| formula | symmetry | system | method | remark | result |
|---|---|---|---|---|---|
| MgS | P42/mnm, #136 | - | revTPSS | - | calculated smallest direct gap 3.681 eV |
| Y3ScO6 | R-3, #148 | S incorporated on the O sublattice (site 2 of 2), substitution level 1/24 | DFT-PBEsol | - | substitution energy 3.22 eV |
| In6GaTe6Se | Cm, #8 | neutral Ga on the Te site (site 1 of 6), 42-atom simulation cell, with respect to the elemental phases | DFT (LDA) | doubtful: it includes the strain energy of another functional's geometry | formation energy 0.70 eV |
| Ca2MgAl3 | R-3m, #166 | In incorporated on the Al sublattice, substitution level 1/24 | DFT-PBEsol | - | substitution energy -0.23 eV |
| Sr2Sb2Te | - | thin (101)-oriented layer, ~12 Å thick, indexed on the ordered crystal's axes | DFT (r2SCAN) | - | electron affinity 2.35 eV |
| stannite-type Cu2ZnGeSe4 | - | Re incorporated on the Cu sublattice, substitution level 1/8 | BEEF-vdW | doubtful | net spin moment of the cell 0.349 μB; largest spin moment on one atom 0.107 μB |
| Cs2Sb2Al2O7 | P-3m1, #164 | - | hybrid DFT (HSE06) | - | calculated widest gap near the Fermi level 4.721 eV; calculated gap between filled and empty levels 4.721 eV |
| WAl | - | thin (001)-oriented layer, roughly 12 Å in thickness, corresponding to a {100} face of the cubic parent | optB88-vdW | - | density of states within about 0.2 eV of the Fermi level 0.200 states/eV per atom |
| Zr2CrTi3 | P63/mmc, #194 | - | DFT (r2SCAN) | - | density of states within about 0.4 eV of the Fermi level 1.316 states/eV per atom |
| (0001) AgCu8 surface | R-3, #148 | 18.8 Å thick layer | hybrid DFT (HSE06) | - | calculated band gap 0.00 eV |
| (010) NaBi2NbO6 surface | P21/c, #14 | 6.0 Å thick layer | r2SCAN+D3(BJ)-ATM | - | electron affinity 2.84 eV |
| (010) In2GeTe6 surface | C2/c, #15 | 13.4 Å thick layer | DFT (r2SCAN) | - | calculated band gap 0.00 eV |
| Y6C2N | C2/m, #12 | - | DFT-PBEsol | - | density of states within about 0.4 eV of the Fermi level 0.814 states/eV per atom |
| (101) Hf4MoGe3 surface | I4/mcm, #140 | 9.3 Å thick layer | hybrid DFT (HSE06) | - | work function 3.83 eV |
| Föppl-structure LiO | - | Ca incorporated on the Li sublattice (site 1 of 2), substitution level 1/36 | DFT-PBEsol | - | substitution energy 0.17 eV |
| LaY2InO | P4/mmm | neutral O interstitial, 30-atom cell, from the pure elements | DFT (r2SCAN) | - | formation energy -4.63 eV |
| Y2SbTe | R-3m | - | DFT (r2SCAN) | - | density of states within about 0.4 eV of the Fermi level 0.386 states/eV per atom |
| (100) VMo surface | Pmmn, #59 | 9.2 Å thick layer | DFT (r2SCAN) | - | mean distance to the nearest neighbour 2.487 Å; distance between the film's outermost nuclei 7.707 Å; shortest distance between two atoms 2.336 Å |
| CdZn2S3 | Imm2 | (100) surface, 7.7 Å film | hybrid DFT (HSE06) | - | calculated band gap 3.19 eV |
| AuCu5 | Cmmm, #65 | - | EAM (force field) | - | volume 12.7 Å³ per atom |
| (100) Nb3Al8 surface | C2/m, #12 | 9.2 Å thick layer | vdW-DF2 | - | density of states within about 0.2 eV of the Fermi level 0.457 states/eV per atom |
| Hf3TaS2Te5Se | Pm | - | rVV10 | - | formation energy -0.89 eV per atom |
| MnNi2S6 | C2/m, #12 | 2D slab, 1 ML | r2SCAN+rVV10 | - | ionization potential 5.92 eV |
| Ru2Rh2Co5Pt | C2/m | - | DFT-PBEsol | - | net magnetic moment 0.78 μB per atom |
| In2Al5Sb7 | I-4m2, #119 | Cd incorporated on the Al sublattice (site 3 of 3), substitution level 1/10 | PET-OMAD-S (machine-learned potential) | - | substitution energy 0.60 eV |
| CdZn2Se2Te | P3m1, #156 | - | r2SCAN+rVV10 | - | hole mass (harmonic mean over directions) 0.247 m_e |
| (010) CsPdBr3 surface | C2/m, #12 | 16.1 Å thick layer | hybrid DFT (HSE06) | - | calculated band gap 2.79 eV |
| Ta3Nb3In2 | I4mm | - | DFT-PBEsol | - | formation energy -0.02 eV per atom |
| VMo2C2 | R-3m, #166 | - | PET-OMat-S (machine-learned potential) | - | formation energy -0.27 eV per atom |
| Ti3WMo2B4 | Amm2, #38 | neutral Mo on the Ti site (12-fold site), 30 atoms per supercell | DFT (r2SCAN) | - | density of states within about 0.4 eV of the Fermi level 0.323 states/eV per atom |
| ZrTiNbN3 | I4mm | - | DFT (r2SCAN) | - | lattice constant a 3.130 Å; lattice constant c 13.35 Å |
| monoclinic AlNbO4 | C2/m | Hf substituting for Al, 25% Hf | MS1 | - | calculated widest gap near the Fermi level 3.328 eV; calculated gap between filled and empty levels 0.144 eV |